DFT results

Q: What does r²SCAN+D3(BJ) give for Pb at the Bi position in bismuth(III) bromide (C2/m, No. 12) (1 in 8)?
A: The net spin moment of the cell is 0.999 μB and the largest spin moment on one atom is 0.170 μB.

Q: What does RPBE give for ordered Mo2.5W0.5Re (P-4m2, No. 115)?
A: The volume is 16.0 Å³ per atom.

Q: What does DFT-PBE give for the (11-20) surface of Cd2Be2S3Te (P3m1) (3.9 Å film)?
A: The ionization potential is 6.03 eV.

Q: What does DFT-PBEsol give for a (010)-oriented WVSi4 surface (Cmmm, No. 65) (15.6 Å film)?
A: The density of states within about 0.2 eV of the Fermi level is 0.537 states/eV per atom.

Task: estimate the optB88-vdW result for a free-standing 2D crystal of ordered Hf0.5Ti0.5S2 (P2/m, No. 10) (2 layers).
Answer: electron affinity 6.01 eV

Task: estimate the DFT-r2SCAN result for Cu2Pt (P21/m, No. 11).
Answer: formation energy -0.14 eV per atom

Q: What does DFT-PBE give for Au substituting for Pd (11-fold site) in Pd6GeSi2 (P31m) (1 in 18)?
A: The density of states within about 0.4 eV of the Fermi level is 0.178 states/eV per atom.

Task: estimate the DFT-PBE result for CrW2NbP2 (P4mm, No. 99).
Answer: volume 14.6 Å³ per atom

Task: estimate the HSE06@PBE result for ordered CsBr0.75Cl0.25 (Im-3m, No. 229).
Answer: theoretical band gap 5.88 eV

Q: What does SCAN give for Ag2ReCl6 (R-3, No. 148)?
A: The theoretical band gap is 1.33 eV.

Task: estimate the PET-OMat-S (machine-learned potential) result for zinc-blende Si0.5Ge0.5 (F-43m, No. 216).
Answer: shear modulus (Hill average) 53.19 GPa, Young's modulus (Hill average) 128.2 GPa, energy of mixing from Si and Ge in the Fd-3m structure 25.55 meV/atom, Poisson's ratio (Hill average) 0.205, longitudinal speed of sound in a polycrystal 6.134 km/s and transverse speed of sound in a polycrystal 3.737 km/s

Q: What does DFT (LDA) give for a (010)-oriented ordered In0.5Ga0.5As surface (Cm, No. 8) (6.3 Å film)?
A: The theoretical smallest direct gap is 0.652 eV.
When bulk In0.5Ga0.5As (alloy, F-43m) is measured, the band gap is 0.75 eV.

Q: What does DFT-PBEsol give for Ta at the Ti position in antiperovskite InTi3C (Pm-3m, No. 221) (16.7% Ta)?
A: The lattice constant a is 4.216 Å, the mean distance from the doped site to its 2 nearest neighbours is 2.158 Å and the change in volume per atom is 1.170 %.

Task: estimate the r²SCAN+rVV10 result for a neutral Ni-on-S antisite in trinickel tetrasulfide (I41/amd, No. 141) (28-atom cell, Ni-rich).
Answer: formation energy 1.43 eV

Task: estimate the DFT-PBEsol result for a (010)-oriented ordered Sb2Se1.5Te1.5 surface (C2/m, No. 12) (8.3 Å film).
Answer: mean distance to the nearest neighbour 2.682 Å, distance between the film's outermost nuclei 8.077 Å and shortest distance between two atoms 2.566 Å

Task: estimate the DFT-r2SCAN result for a neutral Y vacancy in YScN2 (P4/mmm) (32-atom cell, from the pure elements).
Answer: formation energy 9.68 eV

Task: estimate the DFT-PBEsol result for a neutral N vacancy (site 1 of 4) in SnGeSiN4 (Cc) (28-atom cell, from the pure elements).
Answer: formation energy 2.07 eV

Q: What does r²SCAN+D4 give for a (010)-oriented Cd3SeTe2 surface (Imm2, No. 44) (20.6 Å film)?
A: The electron affinity is 4.33 eV.

Q: What does MACE-MPA-0 (machine-learned potential) give for a (100)-oriented SnNiCu2 surface (Pmn21, No. 31) (4.3 Å film)?
A: The surface energy is 0.89 J/m².

Task: estimate the DFT-PBEsol result for Sb at the Mg position in Mg2SrAs2 (P-3m1, No. 164) (under -3% of biaxial strain in the (0001) plane (on the ordered crystal's own axes), 1 in 12) (remark: doubtful: it includes the strain energy of another functional's geometry).
Answer: substitution energy 2.90 eV

Task: estimate the DFT-PBEsol result for a neutral Sc-on-In antisite in YSc2InN4 (I-4m2) (32-atom cell).
Answer: theoretical widest gap near the Fermi level 0.565 eV and theoretical gap between filled and empty levels 0.565 eV

Task: estimate the DFT-PBE result for a neutral In vacancy defect in InAlHgS2Se2 (C2, No. 5) (35-atom cell, from the pure elements).
Answer: formation energy 3.31 eV

Q: What does PET-OMAD-S (machine-learned potential) give for ordered CdSe0.75S0.25 (P-43m, No. 215)?
A: The volume is 27.3 Å³ per atom.

Task: estimate the DFT-PBE result for a neutral Si vacancy defect (site 1 of 7) in Sn2Si7C (P1, No. 1) (30-atom cell, from the pure elements) (remark: doubtful: it includes the strain energy of another functional's geometry).
Answer: formation energy 1.25 eV

Task: estimate the PBE0@PBE result for a (001)-oriented ZnMg2O3 surface (I4/mmm, No. 139) (12.7 Å film).
Answer: theoretical smallest direct gap 5.496 eV

Q: What does r²SCAN+rVV10 give for a sheet of Sn2H?
A: The theoretical smallest direct gap is 0.618 eV.

Task: estimate the DFT (LDA) result for a (100)-oriented AlIn2As2Sb surface (Imm2, No. 44) (8.7 Å film) (remark: doubtful: it includes the strain energy of another functional's geometry).
Answer: surface energy 0.64 J/m²

Q: What does DFT-r2SCAN give for a neutral Cs vacancy defect (12-fold site) in NbCs3O8 (I-42m, No. 121) (48-atom cell, from the pure elements)?
A: The formation energy is 4.31 eV.

Q: What does DFT-PBE give for a (11-20)-oriented Zn3CuAg surface (P3m1, No. 156) (8.5 Å film)?
A: The work function is 4.24 eV.

Q: What does DFT-PBEsol give for the (110) surface of tetragonal SiS2 (I-42d) (11.4 Å film)?
A: The theoretical smallest direct gap is 2.425 eV.

Task: estimate the DFT-PBEsol result for the (110) surface of Au3Cu (P4/mmm) (8.1 Å film).
Answer: density of states within about 0.2 eV of the Fermi level 0.324 states/eV per atom

Task: estimate the DFT-PBE result for a (100)-oriented ordered Sn0.5Si0.5O2 surface (P-421m, No. 113) (4.5 Å film).
Answer: surface energy 0.25 J/m²